{"compound": "Sc4NSe3", "space_group": "Cmmm", "method": "DFT-r2SCAN", "electrons per atom (filled shells, Sc 3d)": 1.7, "band centre from the Fermi level (filled shells, Sc 3d) [eV]": -3.08, "electrons per atom (filled shells, N 2p)": 4.3, "band centre from the Fermi level (filled shells, N 2p) [eV]": -4.37, "electrons per atom (filled shells, Se 4p)": 4.7, "band centre from the Fermi level (filled shells, Se 4p) [eV]": -4.79}
{"compound": "K2LiInP2", "space_group": "Ibam", "method": "r2SCAN+rVV10", "electrons per atom (filled shells, K 3p)": 6.0, "band centre from the valence band top (filled shells, K 3p) [eV]": -14.46, "electrons per atom (filled shells, In 5s)": 1.0, "band centre from the valence band top (filled shells, In 5s) [eV]": -5.91, "electrons per atom (filled shells, In 5p)": 1.9, "electrons per atom (filled shells, P 3p)": 4.4}
{"compound": "MnScInS3", "space_group": "Cmcm", "method": "DFT-r2SCAN", "electrons per atom (filled shells, S 3p)": 4.8, "band centre from the valence band top (filled shells, S 3p) [eV]": -3.23}
{"compound": "Ba2RhGa7", "space_group": "P-4m2", "method": "DFT-r2SCAN", "electrons per atom (filled shells, Ga 4p)": 2.3, "band centre from the Fermi level (filled shells, Ga 4p) [eV]": -3.17}